| crystal | symmetry | case | method | remark | result |
|---|---|---|---|---|---|
| cyclo[C(CCH2)CCCHCH]* → CH2CC(C)CHCHC* on the Ni/Si-terminated (111) surface of NiSi | - | - | optB88-vdW//rev-vdW-DF2 | the same calculation in rev-vdW-DF2 missed its lab check; the surface itself rearranges; the barrier may be too low, as DFT didn't follow the whole path; a much lower path may exist | reaction barrier measured from the adsorbed reactant 2.03 eV |
| anti-NiAs-type rhodium monoboride | - | crystal structure from r2SCAN | PBEsol | - | average carrier speed at the Fermi level 8.27 ×10⁵ m/s |
| interstitial O in a Mo(110)/m-HfO2(010)/Mo(110) stack | - | at interface 1, 1.5 Å away from the last atomic plane of the electrode, 9.4×10¹³ cm⁻² | PBEsol | one site in one model; only its sign was checked against measurements | change in electron barrier height, ΔΦB,n (positive = higher EWF) 0.04 eV |
| MoH adsorbed on Mo/N-terminated β-Mo2N(001) | - | - | optB88-vdW//rev-vdW-DF2 | the same calculation in rev-vdW-DF2 missed its lab check | energy of formation from Mo(s) and H2(g) 1.33 eV |
| aqueous cleavage of the In-O bond of In(OH)2(H2O)-OZn(OH)(H2O)2 (a cluster model of an oxide of In, Ga, Zn or Sn, such as IGZO or ITO) by oxalic acid | - | explicit solvation by 3 extra H2O, etchant conc. 1 M, alternate mechanism to the lowest found, via initial addition of the new ligand to the metal | ωB97M-V/C-PCM//B3LYP-D4 | this method missed its lab check; the metal has fewer neighbors than in many solids, so may react far more easily than its film; the metal may hold too few waters; ωB97M-V's barriers on metals are below measured ones; forms with a further bridge, which can be much lower, were left out | Gibbs free energy of activation ΔG‡ at 25 °C for the greatest climb from the reactants or any previously reached minimum 50.4 kJ/mol |
| bare Ru(0001) surface | - | reaction HfCp2Cl2 → C10H9Cl2Hf* + H* (by C-H scission; HfCp2Cl2 = dichlorobis(cyclopentadienyl)hafnium) at a full inhibitor layer of butanethiol (bound by BuSH → C4H9S* + ½ H2; 5.7 per nm²), surface cell area 1.57 nm² | optB88-vdW//r2SCAN+rVV10 | not checked against measurements; a surface atom is drawn up, over an unknown barrier; from a constrained structure, not a true saddle; the inhibitors move aside, over an unknown barrier | TS energy relative to separated reactants 6.12 eV; activation barrier from the adsorbed state 6.84 eV; transition-state energy difference between the inhibited and uninhibited surfaces (inhibited − uninhibited, each at its best site) 7.50 eV |
| 1,3-dimethylimidazol-2-ylidene adsorbed on TiN(111), with a full layer of O in the places of the next N, and H on one O in three | - | adsorbed as the whole molecule, 1.08 per square nanometre | r2SCAN+rVV10 | not checked against measurements; the search probably missed a loosely bound state; an idealized termination; at best metastable, as a reacted form is lower in r2SCAN+rVV10; a bond of the surface opens | binding energy to the surface (negative if bound) 1.15 eV |
| process e⁻ + FeH2(CO)2 → FeH2(CO)⁻ + CO (DEA, gas phase) | - | - | r2SCAN-D4//ωB97X-D3(BJ) | not checked against measurements | thermochemical threshold at 0 K -0.06 eV |
| low-density amorphous structure of InGaZnO4 at 5.53 grams per cubic centimetre | - | O atom (of a hydroxyl; neighbours Ga at 1.92 Å (which has 5 O), Zn at 2.09 Å (4 O), Zn at 2.13 Å (4 O); H at 0.979 Å; 0.98 Å from the defect) at interstitial H (charge +1; as a hydroxyl; nearest metals Zn at 2.4 Å, Zn at 2.4 Å, Zn at 2.4 Å, Ga at 2.4 Å and In at 2.7 Å) | r2SCAN ΔSCF | a learned potential made the glass; without the cell's charged background, about 0.2 eV higher per unit of positive charge | EB(O 1s) − ⟨EB(O 1s, defect-free film)⟩ 1.73 eV |
| gaseous CuCl(NH3) | - | name: amminechlorocopper | ωB97X-D3(BJ) | - | Cu Hirshfeld charge 0.25 e; Cl Hirshfeld charge -0.48 e; net charge on the ammine ligand from Hirshfeld population analysis 0.23 e |
| a-HfO2/a-Al2O3 interface with a nearby oxygen vacancy | - | 0.3 Å deep in the a-Al2O3 layer measured from interface 2, bonded to 1 Al and 2 Hf | TASK | one site in one model; one charge is only metastable; the glass itself may hold the carrier; the defect moves or rebonds away from this site; not converged with the cell's size; a lower structure may be missing; the same calculation in HSE06 missed its lab check | (+2/+1) charge transition level above the a-HfO2 VBM 5.94 eV |
| iridium complex Ir(cyclo-CCHCHCHCH)(CO)2 adsorbed on the (111) face of Ir | - | - | optB88-vdW//rev-vdW-DF2 | the same calculation in rev-vdW-DF2 missed its lab check | formation energy (reference phases: Ir(s), CH4(g), H2O(g), H2(g)) 6.86 eV |
| gaseous Ir(allyl)(CO)2⁺ | - | doublet, cation of: (allyl)dicarbonyliridium | ωB97X-D3(BJ) | - | Ir Hirshfeld charge 0.35 e; Hirshfeld charge of the allyl group 0.29 e; stockholder (Hirshfeld) charge on each carbon monoxide ligand 0.18 e; net Hirshfeld spin population at the Ir site 0.97; Hirshfeld spin population on the allyl ligand 0.02; Hirshfeld spin population per carbonyl ligand 0.01 |
| gas-phase reaction NbH3Cp2 → NbH3Cp + Cp | - | - | rev-vdW-DF2//PBE0-D3(BJ) | not checked against measurements | enthalpy change for the reaction at 298 K 460.6 kJ/mol |
| gaseous CHF2Br | - | name: bromodifluoromethane | B2GP-PLYP-D3(BJ)//ωB97X-D3(BJ) | - | IE_v 11.37 eV; adiabatic IP 10.91 eV |
| GeBr + H⁻ channel of DEA to gaseous GeHBr | - | - | r2SCAN-D4//ωB97X-D3(BJ) | not checked against measurements | thermochemical threshold at 0 K 2.02 eV |
| near-interface N_O with added H in a-SiO2/a-InGaZnO4 (model 2) | - | 1.8 Å into the a-SiO2 from interface 1 | HISS | one site in one model; shallow levels aren't counted; the passivant doesn't stay bonded at the defect | equilibrium trap charge state with EF at Ev of a-InGaZnO4 3 e; most stable charge state when EF lies at the CBM of a-InGaZnO4 0.00 e |
| amorphous Si3N4 with 4.3 NH2 and 4.3 NH per nm² | - | MoOF4 adsorbed on a full inhibitor layer of acetylacetone (enol) (bound by Hacac + NH2* → C5H7O2* + NH3; 3.4 per nm²), 1.16 nm² cell | HSE06-D3(BJ)//r2SCAN+rVV10 | not checked against measurements; one patch of a glass that a learned potential made; the slab has a lower form | molecular ΔE_ads (negative for binding) -1.23 eV |
| substitutional aluminum on an ruthenium site in a-Ru72B28 | - | mean of the per-site values | r2SCAN | not checked against measurements; a learned potential made the glass; sites were chosen for an easy hop of the host's atom | hopping barrier to a neighbouring vacant Ru site 0.36 eV |
| HfCl4 on hydroxyl-covered α-Al2O3 (1-102) with μ1-OH and bridging OH densities of 4.1 and 4.1 nm⁻², respectively | - | adsorbed as the whole molecule, 0.82 per square nanometre | RPBE-D3//r2SCAN+rVV10 | not checked against measurements; a bond of the surface opens | binding energy to the surface (negative if bound) -2.57 eV |
| aqueous-phase scission of the silicon–oxygen bond in Si(OH)3-OSi(OH)3 (a molecular model for SiO2) by HF | - | associative attack at 1 molar etchant, with 3 more water molecules included explicitly | DLPNO-CCSD(T)/CBS//B3LYP-D4 plus ωB97M-V/SMD solvation | this method missed its lab check; the change with temperature is unreliable | log10 of the pseudo-first-order Eyring rate constant per bond in s⁻¹ at 80 °C and 1 mol/L etchant 0.6 |
| gas-phase dissociative ionization e⁻ + Mo(iPrCp)2H2 → Mo(iPrCp)H2⁺ (rearranged) + iPrCp + 2 e⁻ | - | - | r2SCAN-D4//ωB97X-D3(BJ) | not checked against measurements | thermochemical threshold at 0 K 11.15 eV |
| solid In(C7H9O2)3 (C7H9O2 has SMILES CC(=O)C1=C([O-])CCC1) | - | hypothetical molecular crystal, P21/c, primitive cell containing 4 f.u., structure prototype: the Al analog | r2SCAN-D4//rev-vdW-DF2 | the same calculation in rev-vdW-DF2 missed its lab check on differences between like compounds | ΔE_sub (static, no vibrations) 173.3 kJ/mol; heat of sublimation at 298 K (approximated as static energy − 2RT) 168.3 kJ/mol; static sublimation energy (D4 dispersion term only) 103.8 kJ/mol |
| cubic Si (silicon) | Fd-3m, #227 | substitutional Sb on the Si site at the interstitial-type Frank partial dislocation, Burgers vector 1/3⟨111⟩, line along ⟨110⟩, fault plane (111), core structure: 5/7 ring, with every atom fourfold, one defect per 15.4 Å of line | r2SCAN | - | shortest interatomic distance to Sb at the core in charge state +1 2.59 Å; q_Löwdin(Sb) at the dislocation core, defect charge q = +1 0.27 e; lowest-energy site to core center distance (q = +1) 3.6 Å; percentage excess in Voronoi volume, in the pristine core, at its preferred site in charge state +1 10.2 % |